Simulation summary

ordered Ba<sub>0.8</sub>Sr<sub>0.2</sub>O in I4/m; MACE-MPA-0 (machine-learned potential) (remark: without LO-TO splitting); top zone-centre optical mode: 285 1/cm
ZnSiBi<sub>2</sub> in I-42d; HSE; formation energy: 0.2 eV atom⁻¹
WNbC<sub>2</sub> in Pmm2, on the lattice of WMoC2; HISS (remark: without LO-TO splitting); top zone-centre optical mode: 730 1/cm
ordered In<sub>0.25</sub>Al<sub>0.75</sub>As<sub>0.25</sub>Sb<sub>0.75</sub> in Amm2; r²SCAN; V/N: 29 Å^3/atom
TiTa in Imma; GGA-PBEsol; V/N: 17 Å^3/atom
Ca<sub>2</sub>VO<sub>4</sub> in I4/mmm, on the lattice of Sr2VO4; PBEsol+SOC; magnetization M: 0.1 μB/atom
S₈Ta₂VW in #25; HSE06+D3(BJ); V/N: 18 Å^3/atom
Sn<sub>5</sub>Si<sub>2</sub>C in P3m1, at 4 GPa; GFN1-xTB (tight binding); V/N: 23 Å^3/atom